Simulation summary

the gas-phase reaction V(iBu)4 → V(iBu)3 + iBu by ωB97M(2)//PBE0-D3(BJ) → bond dissociation energy at 298 K (as an enthalpy) 196.0 kJ mol⁻¹
gas-phase reaction V(SiMe3)4 → V(SiMe3)3 + SiMe3 by ωB97M(2)//PBE0-D3(BJ) (remark: not checked against measurements) → bond dissociation energy at 298 K (as an enthalpy) 185.0 kJ mol⁻¹
gas-phase reaction Ir(Me-amd)(CO)2 → Ir(Me-amd)(CO) + CO, Me-amd: N,N'-dimethylacetamidinato by ωB97M(2)//PBE0-D3(BJ) (remark: not checked against measurements) → bond dissociation energy at 298 K (as an enthalpy) 280.6 kJ mol⁻¹
gas-phase reaction AlH2(SMe) → AlH2 + SMe by ωB97M(2)//PBE0-D3(BJ) (remark: not checked against measurements) → bond dissociation energy at 298 K (as an enthalpy) 382.3 kJ mol⁻¹
gas-phase reaction ZrCl2(NH2)2 → ZrCl2(NH2) + NH2 by ωB97M-V//PBE0-D3(BJ) (remark: not checked against measurements) → bond dissociation energy at 298 K (as an enthalpy) 413.5 kJ mol⁻¹, Δ_rG (298 K, 1 bar) 368 kJ mol⁻¹, Δ_rG (500 K, 1 bar) 337 kJ mol⁻¹, Δ_rG (700 K, 1 bar) 308 kJ mol⁻¹
the gas-phase reaction Si(OMe)3(OSiH3) → Si(OMe)2(OSiH3) + OMe by ωB97M(2)//PBE0-D3(BJ) (remark: not checked against measurements) → bond dissociation energy at 298 K (as an enthalpy) 520.0 kJ mol⁻¹
the gas-phase reaction NiCl2(NH2Me) → NiCl2 + MeNH2 by ωB97M(2)//PBE0-D3(BJ) (remark: this method missed its lab check) → bond dissociation energy at 298 K (as an enthalpy) 134.8 kJ mol⁻¹
gas-phase reaction SnCl2(OiPr)2 → SnCl(OiPr)2 + Cl by PBE0-D3(BJ) → bond dissociation energy at 298 K (as an enthalpy) 355.8 kJ mol⁻¹, entropy change of the reaction at 298 K and 1 bar 156 J/(mol K)
gas-phase reaction InMe2(SMe) → InMe2 + SMe by PBE0-D3(BJ) (remark: not checked against measurements) → bond dissociation energy at 298 K (as an enthalpy) 297.9 kJ mol⁻¹, entropy change of the reaction at 298 K and 1 bar 157 J/(mol K)
gas-phase reaction Ir(CO)3 → Ir(CO)2 + CO by ωB97M(2)//PBE0-D3(BJ) (remark: not checked against measurements; spin-orbit coupling is treated only roughly) → bond dissociation energy at 298 K (as an enthalpy) 139.8 kJ mol⁻¹
gas-phase reaction BH2I → BHI + H by PBE0-D3(BJ) (remark: not checked against measurements) → bond dissociation energy at 298 K (as an enthalpy) 416.4 kJ mol⁻¹, entropy change of the reaction at 298 K and 1 bar 120 J/(mol K)
the gas-phase reaction GeH3Me → GeH3 + Me by r2SCAN-D4//PBE0-D3(BJ) → bond dissociation energy at 298 K (as an enthalpy) 302.6 kJ mol⁻¹